Formula; Symmetry; Case; Theory; Remark; N(E) within ~0.4 eV of E_F [states/eV per atom]
ScSe5; Cmcm; Bi substituting for Se (3-fold site), 1 in 30; optB88-vdW; doubtful; 0.206